* rhombohedral ScIn2B2N5 [R3m]: PBEsol volume 11 Å³/atom
* TlSe-type In0.5Ga0.5Se [I4/mcm], +3.6% biaxial strain in the (001) plane: HSEsol+SOC (remark: doubtful: the gap is so narrow that the bands may be crossed or inverted) calculated band gap 0.1 eV
* tetragonal BiFe2AlO6 [P4/mmm]: r2SCAN lattice constant a 5.371 Å, lattice constant c 3.803 Å, density 6.715 g/cm³, mean distance to the nearest neighbour 2.057 Å
* trigonal ordered Hg0.5Cd0.5Se0.5Te0.5 [P3m1], -1.2% uniaxial strain along [1-100]: PBEsol volume 31 Å³/atom
* orthorhombic K2CrAs2O8 [Pba2]: r2SCAN largest spin moment on one atom 2.000 μB
* trigonal Sr3NbFe2S9 [P-3m1]: OFR2 magnetic moment 0.5 μB/atom
* orthorhombic MoCoSi [Pnma]: revTPSS density of states within about 0.4 eV of the Fermi level 0.812 states/eV per atom
* trigonal V2Sn3S6Se4 [P3m1], +3% uniaxial strain along [11-20]: r²SCAN+D3(BJ) volume 22 Å³/atom